Within HSE06, a Cr-on-Si substitution in 4H-SiC (4H polytype, charge +1, spin 1/2, on the hexagonal site of Si, about C1 symmetry, nucleus: C with 1 Cr at 1.89 Å and 3 Si at 1.91 Å, 1.89 Å from the atom with the most spin) is found to have an isotropic HFCC for ¹³C of -29.0 MHz, a ¹³C anisotropic hyperfine parameter b (A∥ = a + 2b) of 3.46 MHz, a N↑ − N↓ in the atom's Voronoi cell of -0.055 electrons, an atomic s spin population ρs (PAW sphere) of -0.005 electrons and a Np↑ − Np↓ in the atom's PAW sphere of -0.041 electrons.
Within PBEsol on HSE06 geometries, a vacancy complexed with a vacancy in C [Fd-3m, cubic] (charge +1, spin 1/2, about Cs symmetry, nucleus: C with 3 C at 1.49 to 1.51 Å, 2.64 Å from the atom with the most spin) (remark: may be spin-contaminated) is found to have an isotropic HFCC for ¹³C of -22.7 MHz, a ¹³C anisotropic hyperfine parameter b (A∥ = a + 2b) of -8.77 MHz and a N↑ − N↓ in the atom's Voronoi cell of -0.085 electrons.